{"formula": "TaSn2", "sg": "No. 70", "xc": "DFT (r2SCAN)", "Debye characteristic temperature from elastic data [K]": 270.0}
{"formula": "ZnH2", "sg": "No. 60", "xc": "DFT (PBEsol)", "Debye characteristic temperature from elastic data [K]": 448.6}
{"formula": "Ir7Co", "sg": "No. 139", "xc": "MACE-MPA-0 (machine-learned potential)", "Debye characteristic temperature from elastic data [K]": 445.0}
{"formula": "Ca2Sc3S6", "sg": "No. 12", "xc": "DFT (r2SCAN)", "Debye characteristic temperature from elastic data [K]": 474.8}
{"formula": "Pt10PbGe", "sg": "No. 47", "xc": "DFT (r2SCAN)", "Debye characteristic temperature from elastic data [K]": 193.8}
{"formula": "Ti3Pt", "sg": "No. 63", "case": "at the lattice parameters of Hf3Pt", "xc": "DFT (PBEsol)", "Debye characteristic temperature from elastic data [K]": 228.1}
{"formula": "La3Au2Si4", "sg": "No. 12", "xc": "DFT (PBEsol)", "Debye characteristic temperature from elastic data [K]": 324.2}
{"formula": "Sc2BiS", "sg": "R-3m", "xc": "DFT (PBEsol)", "Debye characteristic temperature from elastic data [K]": 294.8}
{"formula": "Li2Sc2SiS6", "sg": "No. 9", "xc": "hybrid DFT (HSE06)", "Debye characteristic temperature from elastic data [K]": 299.4}
{"formula": "CrV2ZnN", "sg": "No. 123", "case": "at the lattice parameters of CrFe2ZnN", "xc": "DFT (r2SCAN)", "remark": "doubtful", "Debye characteristic temperature from elastic data [K]": 541.2}
{"formula": "VF3", "sg": "No. 221", "xc": "DFT (PBEsol)", "Debye characteristic temperature from elastic data [K]": 546.6}
{"formula": "Co3PtGe4", "sg": "No. 12", "case": "at the lattice parameters of Co3NiGe4", "xc": "DFT (PBEsol)", "Debye characteristic temperature from elastic data [K]": 416.6}
{"formula": "Sr2Se3", "sg": "P-1", "xc": "DFT (r2SCAN)", "Debye characteristic temperature from elastic data [K]": 209.5}
{"formula": "HfMo5", "sg": "No. 65", "xc": "hybrid DFT (HSE06)", "Debye characteristic temperature from elastic data [K]": 412.9}
{"formula": "ordered Si0.5Ge0.5", "sg": "No. 156", "xc": "DFT (LDA)", "Debye characteristic temperature from elastic data [K]": 468.7}
{"formula": "Nb2TaC2", "sg": "No. 15", "xc": "DFT (r2SCAN)", "Debye characteristic temperature from elastic data [K]": 525.8}